Within a mean-field microkinetic model on RPBE//rev-vdW-DF2 (worse than guessing on published processes), the Mo((CH$_{3}$)$_{3}$CN)2Cl$_{2}$/CH$_{3}$OH thermal ALD process for Mo on Mo(110) (doses: 10 Pa for 2 s then 100 Pa for 10 s, with 5 s purges) (remark: this model missed its lab check; the model has no sink for the precursor's carbon, so any that stays limits growth; no growth of Mo, with solid Mo2C favoured; that may be false, as this functional puts deposition too far uphill) is found to have a net Mo atom uptake per ALD cycle at 300 °C of 0.00 atoms/nm² and a net Mo atom uptake per ALD cycle at 400 °C of 0.00 atoms/nm².